Calculated properties

crystal, space group, theory, volume [Å³/atom]
ordered GaTe₀.₅Se₀.₅, P-6m2, PET-OMAD-S+D3(BJ) (machine-learned potential), 25.4